Q: What does r²SCAN+rVV10 give for the reaction O-H* + Ru(EtCp)2 → O-Ru(EtCp)* + EtCpH (Ru(EtCp)2 = bis(ethylcyclopentadienyl)ruthenium) at a full inhibitor layer of (dimethylamino)trimethylsilane (bound by SiMe3(NMe2) + H* → SiC3H9* + C2H7N; 2.5 per nm²), less one molecule per cell, on (101) surface of α-cristobalite SiO2 with 4.9 single Si-OH groups per nm² (1.63 nm² periodic slab model) (remark: not checked against measurements; from a constrained structure, not a true saddle)?
A: The ETS relative to the separated reactants is 1.58 eV and the activation barrier from the adsorbed state is 2.43 eV.